Compound & System & Method & Remark & log10 of the pre-exponential factor for the reaction from the adsorbed state in s⁻¹ at 250 °C & log10 of the surface reaction rate constant relative to the adsorbed state, k in s⁻¹, T = 250 °C \\
\hline
bare Cu(111) & reaction Hf(NEtMe)4 → Hf(NEtMe)3* + NEtMe* (Hf(NEtMe)4 = tetrakis(ethylmethylamido)hafnium) at a full inhibitor layer of 3-hexyne (bound by hexyne → C6H9* + ½ H2; 2.7 per nm²), 1.48 nm² cell, gas at 10 Pa & transition-state theory on r2SCAN+rVV10 & not checked against measurements; an unconfirmed saddle; with estimated vibrations & 10.9 & -16.1 \\